DFT results

When C7H10N2O (Pca21) is calculated with r2SCAN+rVV10, the N 2p electron count per atom (filled states) is 3.7 and the DOS-weighted average of E − E$_{VBM}$ over occupied N 2p states is -4.85 eV. When Sr$_2$Pt$_5$Au$_5$ (Pmmm, no. 47) is calculated with r2SCAN meta-GGA, the Pt 5d electron count per atom (filled states) is 9.2, the occupied Pt 5d band center relative to the Fermi level is -2.73 eV, the Au 5d electron count per atom (filled states) is 9.7 and the occupied Au 5d band center relative to the Fermi level is -4.44 eV. We ran r2SCAN meta-GGA on YRu2Ga2C (P4/mmm) and found that its Y 4d electron count per atom (filled states) is 2.0, its occupied Y 4d band center relative to the Fermi level is -3.03 eV, its Ru 4d electron count per atom (filled states) is 7.1, its occupied Ru 4d band center relative to the Fermi level is -3.23 eV, its Ga 4s electron count per atom (filled states) is 1.0 and its occupied Ga 4s band center relative to the Fermi level is -7.71 eV. When Ni$_6$InTe$_2$ (I4mm, no. 107) is calculated with r2SCAN meta-GGA, the Ni 3d electron count per atom (filled states) is 8.9, the occupied Ni 3d band center relative to the Fermi level is -1.77 eV, the In 5s electron count per atom (filled states) is 1.3, the occupied In 5s band center relative to the Fermi level is -6.82 eV, the In 5p electron count per atom (filled states) is 2.6 and the occupied In 5p band center relative to the Fermi level is -3.84 eV. We ran r2SCAN+U on Cu5MnF12 (C2/m) and found that its Cu 3d electron count per atom (filled states) is 9.1, its DOS-weighted average of E − E$_{VBM}$ over occupied Cu 3d states is -4.43 eV, its Mn 3d electron count per atom (filled states) is 5.1, its DOS-weighted average of E − E$_{VBM}$ over occupied Mn 3d states is -2.08 eV, its F 2p electron count per atom (filled states) is 5.7 and its DOS-weighted average of E − E$_{VBM}$ over occupied F 2p states is -4.82 eV. When Ba$_2$CuAg (R3m, no. 160) is calculated with r2SCAN+rVV10, the Ba 5p electron count per atom (filled states) is 6.0, the occupied Ba 5p band center relative to the Fermi level is -14.44 eV, the Cu 3d electron count per atom (filled states) is 9.9, the occupied Cu 3d band center relative to the Fermi level is -2.78 eV, the Ag 4d electron count per atom (filled states) is 9.9 and the occupied Ag 4d band center relative to the Fermi level is -5.29 eV. We ran r2SCAN+U on Ca3CeTi4O12 (Pm) and found that its O 2p electron count per atom (filled states) is 5.0 and its occupied O 2p band center relative to the Fermi level is -5.38 eV. When KGa$_2$PaBr$_8$ (P2/m, no. 10) is calculated with r2SCAN+rVV10, the K 3p electron count per atom (filled states) is 6.0, the DOS-weighted average of E − E$_{VBM}$ over occupied K 3p states is -13.20 eV, the Ga 4s electron count per atom (filled states) is 1.9, the DOS-weighted average of E − E$_{VBM}$ over occupied Ga 4s states is -3.13 eV, the Ga 4p electron count per atom (filled states) is 1.0 and the Pa 6d electron count per atom (filled states) is 2.6. We ran r2SCAN+U+rVV10 on Na2PbVCl6 (R3) and found that its Pb 6s electron count per atom (filled states) is 2.0, its DOS-weighted average of E − E$_{VBM}$ over occupied Pb 6s states is -7.41 eV, its Pb 6p electron count per atom (filled states) is 1.2, its V 3d electron count per atom (filled states) is 3.6, its DOS-weighted average of E − E$_{VBM}$ over occupied V 3d states is -0.87 eV and its Cl 3p electron count per atom (filled states) is 5.6. When Mn3BrCl7 (P3m1) is calculated with r2SCAN+U+rVV10, the Mn 3d electron count per atom (filled states) is 5.1, the occupied Mn 3d band center relative to the Fermi level is -3.92 eV, the Br 4p electron count per atom (filled states) is 5.5, the occupied Br 4p band center relative to the Fermi level is -2.17 eV, the Cl 3p electron count per atom (filled states) is 5.5 and the occupied Cl 3p band center relative to the Fermi level is -2.80 eV. We ran r2SCAN+rVV10 on La2HBr3 (C2/m) and found that its La 5d electron count per atom (filled states) is 1.9, its DOS-weighted average of E − E$_{VBM}$ over occupied La 5d states is -3.51 eV, its La 4f electron count per atom (filled states) is 0.2, its DOS-weighted average of E − E$_{VBM}$ over occupied La 4f states is -2.81 eV, its H 1s electron count per atom (filled states) is 1.1 and its DOS-weighted average of E − E$_{VBM}$ over occupied H 1s states is -4.84 eV. We ran r2SCAN meta-GGA on La$_4$O$_4$Se$_2$S (Amm2, no. 38) and found that its La 5d electron count per atom (filled states) is 1.3, its DOS-weighted average of E − E$_{VBM}$ over occupied La 5d states is -2.88 eV, its La 4f electron count per atom (filled states) is 0.2, its DOS-weighted average of E − E$_{VBM}$ over occupied La 4f states is -2.09 eV, its O 2p electron count per atom (filled states) is 4.7 and its DOS-weighted average of E − E$_{VBM}$ over occupied O 2p states is -2.65 eV. We ran r2SCAN+rVV10 on BaTeSe (C2, no. 5) and found that its Ba 5p electron count per atom (filled states) is 6.0, its DOS-weighted average of E − E$_{VBM}$ over occupied Ba 5p states is -12.70 eV, its Te 5s electron count per atom (filled states) is 1.9, its DOS-weighted average of E − E$_{VBM}$ over occupied Te 5s states is -10.21 eV, its Te 5p electron count per atom (filled states) is 4.7 and its DOS-weighted average of E − E$_{VBM}$ over occupied Te 5p states is -1.78 eV. We ran r2SCAN+U on Li$_3$FeHP$_2$O$_8$ (P$\bar{1}$, no. 2) and found that its O 2p electron count per atom (filled states) is 5.1 and its DOS-weighted average of E − E$_{VBM}$ over occupied O 2p states is -4.63 eV. We ran r2SCAN meta-GGA on lithium ytterbium tetrafluoride (I4$_1$/a, no. 88) and found that its Yb 5d electron count per atom (filled states) is 0.9, its DOS-weighted average of E − E$_{VBM}$ over occupied Yb 5d states is -3.88 eV, its Yb 4f electron count per atom (filled states) is 13, its DOS-weighted average of E − E$_{VBM}$ over occupied Yb 4f states is -1.05 eV, its F 2p electron count per atom (filled states) is 5.6 and its DOS-weighted average of E − E$_{VBM}$ over occupied F 2p states is -2.98 eV. When Na$_3$Tl$_3$CaCl$_8$ (R$\bar{3}$m, no. 166) is calculated with r2SCAN+rVV10, the Tl 6s electron count per atom (filled states) is 1.9, the DOS-weighted average of E − E$_{VBM}$ over occupied Tl 6s states is -3.14 eV, the Tl 6p electron count per atom (filled states) is 0.8, the Cl 3p electron count per atom (filled states) is 5.6 and the DOS-weighted average of E − E$_{VBM}$ over occupied Cl 3p states is -1.82 eV. When BaRhIn$_3$Sn (Pmma, no. 51) is calculated with r2SCAN meta-GGA, the In 5p electron count per atom (filled states) is 2.1, the occupied In 5p band center relative to the Fermi level is -3.07 eV, the Sn 5s electron count per atom (filled states) is 1.4, the occupied Sn 5s band center relative to the Fermi level is -7.38 eV, the Sn 5p electron count per atom (filled states) is 2.7 and the occupied Sn 5p band center relative to the Fermi level is -3.17 eV. When YMg$_2$Ag$_2$Sn$_2$ (R$\bar{3}$m, no. 166) is calculated with r2SCAN meta-GGA, the Sn 5p electron count per atom (filled states) is 3.6 and the occupied Sn 5p band center relative to the Fermi level is -2.69 eV. We ran r2SCAN+U on TBCCO-2201 (I4/mmm, no. 139) and found that its Tl 6s electron count per atom (filled states) is 1.0, its DOS-weighted average of E − E$_{VBM}$ over occupied Tl 6s states is -6.77 eV, its Tl 6p electron count per atom (filled states) is 0.7, its DOS-weighted average of E − E$_{VBM}$ over occupied Tl 6p states is -4.33 eV, its Ba 5p electron count per atom (filled states) is 5.9 and its DOS-weighted average of E − E$_{VBM}$ over occupied Ba 5p states is -11.50 eV. When Sr$_2$Eu(AsO$_4$)$_2$ (R$\bar{3}$m, no. 166) is calculated with r2SCAN meta-GGA, the Eu 5d electron count per atom (filled states) is 0.7, the occupied Eu 5d band center relative to the Fermi level is -6.99 eV, the Eu 4f electron count per atom (filled states) is 6.9, the occupied Eu 4f band center relative to the Fermi level is -0.11 eV, the As 4s electron count per atom (filled states) is 0.5 and the occupied As 4s band center relative to the Fermi level is -12.44 eV. We ran r2SCAN+rVV10 on K$_3$GaSe$_3$ (P2$_1$/c, no. 14) and found that its K 3p electron count per atom (filled states) is 6.0, its DOS-weighted average of E − E$_{VBM}$ over occupied K 3p states is -13.26 eV, its Ga 4s electron count per atom (filled states) is 1.0, its DOS-weighted average of E − E$_{VBM}$ over occupied Ga 4s states is -6.48 eV, its Ga 4p electron count per atom (filled states) is 1.8 and its Se 4p electron count per atom (filled states) is 5.0. When LaCoAl11 (C2/m) is calculated with r2SCAN meta-GGA, the La 5d electron count per atom (filled states) is 2.5, the occupied La 5d band center relative to the Fermi level is -2.74 eV, the La 4f electron count per atom (filled states) is 0.2, the occupied La 4f band center relative to the Fermi level is -1.26 eV, the Co 3d electron count per atom (filled states) is 8.1 and the occupied Co 3d band center relative to the Fermi level is -1.91 eV. When C12H24Br2N6S3Zn (R3) is calculated with r2SCAN+rVV10, the N 2p electron count per atom (filled states) is 3.8, the DOS-weighted average of E − E$_{VBM}$ over occupied N 2p states is -5.61 eV, the H 1s electron count per atom (filled states) is 0.6, the DOS-weighted average of E − E$_{VBM}$ over occupied H 1s states is -5.88 eV, the Zn 3d electron count per atom (filled states) is 10 and the DOS-weighted average of E − E$_{VBM}$ over occupied Zn 3d states is -5.50 eV. We ran r2SCAN meta-GGA on Mg$_{16}$GaAl$_{12}$ (Cm, no. 8) and found that its Ga 4s electron count per atom (filled states) is 1.4, its occupied Ga 4s band center relative to the Fermi level is -6.03 eV, its Ga 4p electron count per atom (filled states) is 2.8, its occupied Ga 4p band center relative to the Fermi level is -3.25 eV, its Al 3p electron count per atom (filled states) is 3.0 and its occupied Al 3p band center relative to the Fermi level is -3.30 eV.